Computed values

According to DFT-LDA, a sheet of Au2SbF8 (C2/m) (1 layer) (remark: doubtful: it includes the strain energy of another functional's geometry) has an E_f of -1.44 eV/atom.
According to DFT (PBEsol), tetragonal HfTi3Ir2Al16 (I4mm) has an E_f of -0.48 eV/atom.
At the DFT-LDA level, trigonal CoCuSnBi (P3m1) (remark: doubtful: it includes the strain energy of another functional's geometry) shows an E_f of 0.02 eV/atom.
At the rev-vdW-DF2 level, orthorhombic InAlS2Se (Cmc21) shows an E_f of -0.85 eV/atom.